crystal & space group & case & method & remark & result \\
\hline
Ba2N2Br & C2/c, #15 & -0.8% [100] uniaxial strain & PET-MAD-S 1.6 (machine-learned potential) & - & E_strain 0.201 meV/atom; uniaxial stress (tension positive) -0.319 GPa \\
Ca2SnTe3 & Immm, #71 & +1% [010] uniaxial strain & r²SCAN & - & E_strain 0.968 meV/atom; uniaxial stress (tension positive) 0.929 GPa \\
chalcopyrite CuBS2 & - & under biaxial strain of +2.25% in the (100) plane & r2SCAN+D3(BJ)-ATM & - & E_strain 8.162 meV/atom; average in-plane stress (tensile positive) 4.101 GPa \\
ordered Ge0.25Si0.75 & P-4m2, #115 & +1.6% [100] uniaxial strain & Tersoff (force field) & - & E_strain 2.334 meV/atom; uniaxial stress (tension positive) 2.283 GPa \\
NbV3Ni8 & Immm, #71 & under biaxial strain of -0.5% in the (001) plane & CHGNet 0.3.0 (machine-learned potential) & - & E_strain 0.650 meV/atom; average in-plane stress (tensile positive) -1.750 GPa \\
HoCo3B2 & P6/mmm, #191 & +1.5% [11-20] uniaxial strain & SevenNet-l3i5 (machine-learned potential) & - & E_strain 1.551 meV/atom; uniaxial stress (tension positive) 3.012 GPa \\
Ca2MgPAs & Cmc21, #36 & under biaxial strain of +0.8% in the (010) plane & WC & - & E_strain 0.941 meV/atom; average in-plane stress (tensile positive) 0.771 GPa \\
silicon monotelluride & Cmc21, #36 & under biaxial strain of -1% in the (010) plane & r2SCAN+D4 & - & E_strain 1.856 meV/atom; average in-plane stress (tensile positive) -1.038 GPa \\
RbInO2 & R-3m, #166 & -1.5% [0001] uniaxial strain & GGA-PBEsol & - & E_strain 1.834 meV/atom; uniaxial stress (tension positive) -2.312 GPa \\
Au2AgIn2Sn & P-4m2, #115 & under biaxial strain of -2.25% in the (001) plane & GGA-PBEsol & doubtful & E_strain 3.010 meV/atom \\
Rb2SrCd2S4 & C2/m, #12 & under biaxial strain of -1% in the (001) plane & GGA-PBEsol & - & E_strain 1.175 meV/atom; average in-plane stress (tensile positive) -0.688 GPa \\
LaBiAl2O6 & R3, #146 & under biaxial strain of +3% in the (0001) plane & GGA-PBEsol & - & E_strain 24.38 meV/atom; average in-plane stress (tensile positive) 11.43 GPa \\